- ScSr₂VO₆ (#123): PBEsol+U cell volume per atom 12.4 Å^3/atom
- ordered Hf₀.₆Zr₀.₄S₀.₆Se₁.₄ (#156), +1.5% biaxial strain in the (0001) plane: HSE06@PBE calculated min. direct gap 2.024 eV